rev-vdW-DF2 run on CH₃CH₂OH on Co(0001) finished: shortest bond from adsorbate O to surface Co = 2.14 Å, C-H bond length within the adsorbate = 1.10 Å, C-C bond length within the adsorbate = 1.51 Å, C-O bond length within the adsorbate = 1.46 Å, O-H bond length within the adsorbate = 0.98 Å